Calculations on Sc₄C₂As (space group Cmcm) with DFT-PBEsol yield a calculated band gap of 0.00 eV.

With DFT-HSE06, we obtain for Cs13Nb2In6As10 (space group P-1) a calculated band gap of 0.43 eV.

With DD-r2SCANH with spin-orbit coupling, we obtain for cinnabar-type HgTe a calculated band gap of 0.90 eV. In experiments on HgTe (zincblende, F-43m), the band gap is 0.0 eV (298 K, zero-gap, direct).

Calculations on Ba3Sr4O7 (space group Immm) with an optimally tuned hybrid with spin-orbit coupling yield a calculated band gap of 4.61 eV.

Calculations on Cu₂SiSe₃ (space group Cc) with DD-r2SCANH with spin-orbit coupling yield a calculated band gap of 1.32 eV.

With DFT-r2SCAN, we obtain for SnZr₂ (space group I4/mmm) a calculated band gap of 0.00 eV.

With DFT-r2SCAN, we obtain for MgY₄N₃ (space group P6₃/mmc) a calculated band gap of 0.00 eV.

Calculations on TiZn₇Mg₂₄Te₃₂ (space group P4̄3m) with DFT-HSE06 yield a calculated band gap of 2.00 eV.

Calculations on Sr2NdRuO6 (space group C2/m) with r2SCAN+rVV10 (remark: 4f levels left out) yield a calculated band gap of 1.17 eV.

With HSEsol, we obtain for Ga₁₆BeMg₇Te₁₆Se₁₆ (space group C2) a calculated band gap of 2.27 eV.

With DFT-HSE06, we obtain for ordered Mg₀.₅Hg₀.₂₅Cd₀.₂₅Se (space group I4̄) a calculated band gap of 2.09 eV.

With TASK, we obtain for Sr2MgGe2O7 (space group P-421m) a calculated band gap of 5.89 eV.

Calculations on Ni₇TaP₂ (space group I4/mmm) with DFT-r2SCAN yield a calculated band gap of 0.00 eV.

With DFT-r2SCAN, we obtain for ZrY₃N₄ (space group Cmmm) a calculated band gap of 0.00 eV.

Calculations on Cu8Ti15TaO40 (space group P1) with DFT-HSE06 yield a calculated band gap of 1.46 eV.

Calculations on LuLaSe₃ (space group Cmcm) with r2SCAN+rVV10 yield a calculated band gap of 0.74 eV.

With DFT-HSE06, we obtain for CoTi2O5 (space group Cmcm) a calculated band gap of 3.25 eV.

Calculations on Fe(N2H5)2(SO4)2 (space group P-1) with DFT-HSE06 yield a calculated band gap of 4.22 eV.

With DD-r2SCANH with spin-orbit coupling, we obtain for AlZn₂LiSe₄ (space group I4̄2m) a calculated band gap of 3.57 eV.

Calculations on Ba3Ti3O8 (space group P4/mmm) with DFT-r2SCAN yield a calculated band gap of 0.00 eV.

With r2SCAN+D4, we obtain for Sb₅Se₅S₂ (space group C2/m) a calculated band gap of 0.00 eV.

Calculations on Rh₇MnSe₃₆Cl₂₄ (space group P1) with DFT-HSE06 yield a calculated band gap of 1.12 eV.

With DFT-r2SCAN, we obtain for Co3Ni7 (space group C2/m) a calculated band gap of 0.00 eV.

Calculations on CdI (space group P3̄m1) with DFT-HSE06 yield a calculated band gap of 2.40 eV.